Calculated properties

Pt(111)/w-Al0.67Sc0.33N(0001)/Pt(111) capacitor in short circuit, 8 cation planes thick, ordered alloy with zigzag chains of the rarer cation, fcc Pt strained to fit the film, abrupt single-domain model, polarized from bottom to top, with one N moved from the film's outermost layer into the electrode at the bottom interface, one per 55 Å², neutral cell
functional: r2SCAN+rVV10
remark: not checked against measurements; an electrode reconstructed
total-energy change for uptake of that nitrogen atom by the electrode: 1.98 eV
number of electrons accepted from the defect by the atoms of the bottom electrode itself, from Bader charge analysis: 0.76
number of electrons donated by the defect to the top electrode's own atoms (Bader analysis): 0.06
Bader charge of the displaced N: -0.68 e
d_pen of the moved N past the electrode's first metal plane: 1.58 angstrom

wurtzite-type Al0.67Sc0.33N(0001) capacitor with Ta-terminated TaN(111) electrodes at zero bias, 8 cation planes thick, ordered alloy with zigzag chains of the rarer cation, rock-salt TaN strained to fit the film, abrupt single-domain model, polarized from bottom to top, with one N moved from the film's outermost layer into the electrode at the top interface, one per 55 Å², neutral cell
functional: LDA on r2SCAN+rVV10 geometries
remark: not checked against measurements; the electrode is strained by up to 5.4%; an electrode reconstructed; the defect may be spread over several sites
total-energy change for uptake of that nitrogen atom by the electrode: 1.54 eV